Simulation summary

crystal & space group & system & functional & remark & result & experimental value \\
\hline
titanium oxide (Ti11O18) & P1, triclinic & wavelength: 633, thickness: 10 & r²SCAN & - & polarised reflectance contrast ΔR at 633 nm 10 points & - \\
calcite LuBO3 & R-3c & - & r2SCANh & without LO-TO splitting & highest phonon wavenumber at q = 0 (without LO–TO splitting) 1265 cm-1 & - \\
TbPdIn intermetallic & P-62m, hexagonal & - & r²SCAN & - & theoretical density 9.65 g/cc; ΔE vs. competing phases -39 meV per atom; N(EF) 0.82 per eV per atom & - \\
Cu2HgSiTe2Se2 & C2, monoclinic & - & HSE & - & calculated Eg (direct) 0.83 eV & - \\
silver tin chloride (Ag2SnCl6) & Pnnm, orthorhombic & temperature: 900, bands: hse06, carriers: holes, doping: 19 & phonons at Γ and the response to a field (r2SCAN) & - & DC dielectric constant specified in the AMSET settings 7.8; effective polar-mode energy Epo 15 meV & - \\
hafnium palladium carbide (Hf4PdC3) & P6_3/mmc, hexagonal & - & r2SCAN+rVV10 & - & volume 14.0 Å³ per atom & - \\
Co5Rh & Cm & (111) surface & GGA-PBEsol & - & surface energy per unit area 2.55 J/m² & - \\
strontium rhenium nitride (SrReN3) & Pbcm, orthorhombic & - & G0W0@r2SCAN (with r2SCAN's spin-orbit coupling added) & - & minimum vertical band gap from one-shot GW with spin-orbit coupling 2.50 eV; calculated G₀W₀+SOC gap difference Eg(direct) − Eg(fundamental) 0.00 eV & - \\
dysprosium tantalate & P2/c, monoclinic & - & r2SCAN0 & 4f levels left out & calculated Eg (direct) 7.31 eV & - \\
copper metaphosphate (310) surface & C2/c, monoclinic & - & r²SCAN & - & surface energy per unit area 0.68 J/m² & - \\
orthorhombic barium vanadium sulfide & Cmc2_1, orthorhombic & - & HSE & - & calculated band gap 1.95 eV & - \\
pyrochlore Y2Ge2O7 & Fd-3m & - & r2SCAN+U & without LO-TO splitting & highest phonon wavenumber at q = 0 (without LO–TO splitting) 753 cm-1 & - \\
In2Sn intermetallic & C2/m, monoclinic & (10-1) surface plane & r2SCAN+rVV10 & perhaps lowered by a distortion & surface energy per unit area 0.52 J/m² & - \\
cadmium uranium oxide (Cd2UO5) & C2/c, monoclinic & - & r²SCAN & - & total magnetic moment per atom 0.00 Bohr magnetons per atom & - \\
Th2N2S & P-3m1, trigonal & - & derived from AMSET without the carriers' screening of phonons (r2SCAN's bands fitted to HSE06's, with spin-orbit coupling), and from the phonons' Boltzmann equation (r2SCAN+rVV10) & - & n-type zT_max at 600 K with κ_lat extrapolated from 300 K 0.0362 & - \\
copper beryllium gallium sulfide (CuBe2GaS4) & I-42m, tetragonal & - & r²SCAN & - & total magnetic moment per atom 0.00 Bohr magnetons per atom & - \\
Mn2CoSn intermetallic & Imm2, orthorhombic & - & r²SCAN & - & modulus of rigidity (G) 42 GPa; tensile modulus 111 GPa & - \\
ZrAuGa intermetallic & P-6m2, hexagonal & - & r²SCAN & - & theoretical density 10.70 g/cc; ΔE vs. competing phases -38 meV per atom; cohesive energy of the solid 4.66 eV atom⁻¹; N(EF) 0.30 per eV per atom & - \\
ZrMn6GaSn5 intermetallic & P-6m2, hexagonal & - & r²SCAN & - & volume 18.1 Å³ per atom & - \\
ferberite (iron tungstate) & P2/c, monoclinic & - & r2SCAN+U & - & theoretical density 7.46 g/cc; ΔE vs. competing phases -78 meV per atom & density = 7.52 g/cm³ (ferberite, monoclinic, X-ray) \\
Sc6HO & P-31c, trigonal & - & revTPSS & - & theoretical density 3.33 g/cc; N(EF) 1.36 per eV per atom & - \\
sodium zinc vanadium oxide (NaZn3V4O12) & R-3, rhombohedral & - & r2SCAN+U & - & total magnetic moment per atom 0.15 Bohr magnetons per atom & - \\
CsBrF6 & R-3 & (12-32) surface & r2SCAN+rVV10 & - & surface energy per unit area 0.23 J/m² & - \\
rubidium aluminum oxide (Rb3AlO3) & C2/m, monoclinic & - & Boltzmann equation in r2SCAN & - & Wigner coherence term as a fraction of the total lattice thermal conductivity at 300 K (r2SCAN, Boltzmann transport) 25.00 %; ratio of maximum to minimum directional lattice thermal conductivity at 300 K from the Boltzmann transport equation with the r2SCAN functional 1.69; minimum over directions of the lattice thermal conductivity κl at 300 K from r2SCAN Boltzmann transport 0.82 W/m·K; average relative linewidth ⟨Γ/ω⟩ at 300 K from the r2SCAN phonon Boltzmann equation 6.00 %; κl,avg at T = 300 K (r²SCAN) 1.04 W/m·K & - \\
Sn(PO4)F & Pnma, orthorhombic & - & r²SCAN & - & volume 12.8 Å³ per atom & - \\
B8 beryllium selenide & - & - & r2SCAN+rVV10 & - & K0 94 GPa & BeSe (F-43m): bulk modulus = 92.2 GPa \\
gallium dichloride & Pnna, orthorhombic & - & r2SCANh, of the electrons alone, at long wavelengths & - & Δn 0.079; refraction index 1.775 & - \\
Na4Mn3Sb2O10 & P-1 & - & r2SCAN+U & - & volume 12.0 Å³ per atom & - \\
strontium silver silicide (SrAg2Si2) & I4/mmm, tetragonal & (110) surface plane & r²SCAN & - & surface energy per unit area 1.01 J/m² & - \\
strontium nickel oxide (SrNi4O8) & R-3m, rhombohedral & temperature: 300, grain: 50 & Boltzmann equation in PET-OMat, on a structure that the potential relaxed and DFT didn't & - & mean relative phonon linewidth at 300 K (BTE, machine-learning potential) 1.74 %; wave-like tunneling fraction of κL at 300 K from the Boltzmann transport equation with a machine learning potential 7.84 %; four-phonon scattering fraction for heat-carrying phonons at 300 K (BTE, MLIP) 1.7 %; MLIP-BTE mean free path Λ50 at 50% thermal conductivity accumulation at 300 K 11.9 nm & - \\
silver rhodium sulfide (AgRhS2) & R-3m, rhombohedral & - & r2SCAN+rVV10 & - & volume 19.1 Å³ per atom & - \\
Ba5Bi3 intermetallic & P6_3/mcm, hexagonal & - & r2SCAN+rVV10 & - & volume 44.1 Å³ per atom & - \\